gray antimony (Sb), at 1.5 GPa by PBE+SOC -> calculated band-gap energy 0.00 eV [experiment: Sb (amorphous) at ambient pressure: band gap = 0.1 eV]
BaAg2SnSe4 [#23] by LDA (remark: doubtful: the gap is so narrow that the bands may be crossed or inverted) -> calculated band-gap energy 0.05 eV [experiment: band gap = 1.42 eV (orthorhombic)]
Sr2ZrSnO6 [#87], +1.6% uniaxial strain along [001] by LAK -> calculated band-gap energy 4.98 eV
AlN, ultrathin sheet by LDA -> calculated band-gap energy 3.00 eV